DFT results

With r2SCAN+rVV10, we obtain for rock-salt BaO a net magnetization of 0.0 μB per atom.
With r2SCAN+rVV10, we obtain for orthorhombic SbHPOBr3F6 (space group Pnma) a net magnetization of 0.0 μB per atom.
With DFT (r2SCAN), we obtain for orthorhombic CaRhIn2 (space group Pnma) a net magnetization of 0.0 μB per atom.
Calculations on high-temperature LaIr2Si2 with DFT (r2SCAN) yield a net magnetization of 0.0 μB per atom.
With DFT (r2SCAN), we obtain for monoclinic Ca2Al7 (space group C2/m) a net magnetization of 0.0 μB per atom.
With DFT (r2SCAN), we obtain for ReCo2 (space group Fd-3m) a net magnetization of 1.3 μB per atom.
With DFT (r2SCAN), we obtain for rhombohedral Fe4Ir (space group R-3m) a net magnetization of 2.4 μB per atom.
Calculations on tetragonal Ti5Te4 (space group I4/m) with DFT (r2SCAN) yield a net magnetization of 0.0 μB per atom.
With DFT (r2SCAN), we obtain for tetragonal TbFe4Al8 (space group I4/mmm) (remark: 4f moments left out) a net magnetization of 0.5 μB per atom.
Calculations on orthorhombic LiPbCl3 (space group Cmcm) with DFT (r2SCAN) yield a net magnetization of 0.0 μB per atom.
Calculations on orthorhombic SrV3O7 (space group Pmmn) with r2SCAN+U yield a net magnetization of 0.0 μB per atom.
With r2SCAN+rVV10, we obtain for hexagonal K2ZrSi3O9 (space group P63/m) a net magnetization of 0.0 μB per atom.